Calculated properties

Formula; System; Theory; Remark; ε_⊥(0) relative to c at fixed strain; Static dielectric constant along c at fixed strain
wurtzite GaN co-doped with Mg (16.7% of cation sites) and Hf (16.7% of cation sites); stress-free, one quasi-random Ga32Mg8Hf8N48 cell; r2SCAN; not checked against measurements; 10.22; 12.34
wurtzite GaN doped with 8.33% B on the cation sites; (0001) film at +1% biaxial strain, one quasi-random Ga44B4N48 cell; LDA; not checked against measurements; 10.16; 11.02
wurtzite GaN doped with 33.3% Gd on the cation sites; (0001) film at -3% biaxial strain, one quasi-random Ga32Gd16N48 cell; r2SCAN+rVV10; not checked against measurements; 12.22; 13.64
wurtzite GaN with Sc on 25% of the cation sites, with the dopants filling whole columns along c; stress-free, Ga36Sc12N48 cell; LDA; not checked against measurements; 10.68; 12.43
wurtzite AlN co-doped with Be (25% of cation sites) and Si (25% of cation sites); stress-free, one quasi-random Al24Be12Si12N48 cell; r2SCAN; -; 8.97; 10.08
wurtzite AlN co-doped with Zn (8.33% of cation sites) and Ge (8.33% of cation sites); stress-free, one quasi-random Al40Zn4Ge4N48 cell; LDA; -; 8.51; 10.00
wurtzite AlN with In on 33.3% of the cation sites; (0001) film at -3% biaxial strain, one quasi-random Al32In16N48 cell; PBEsol; not checked against measurements; 9.21; 10.55
wurtzite AlN doped with 33.3% Y on the cation sites; stress-free, one quasi-random Al32Y16N48 cell; LDA; -; 10.71; 14.22